First-principles data

crystal  case  method  remark  energy change from the stoichiometric interface (relative to O2 and N2 at 0 K, uncorrected) [eV per O replaced]
shorted Hf0.5Zr0.5O2-based FeCAP (Pca21 phase, (111) orientation) with Ir(111) electrodes  6 cation planes thick, ordered alloy, fcc Ir strained to fit the film, abrupt single-domain model, polarization counted from cubic fluorite, with 1/2 O removed and 1/2 N added for each outermost cation at its top interface, polarized away from the top interface  LDA on r2SCAN+rVV10 geometries  not checked against measurements; includes any change in the interface's reconstruction  2.48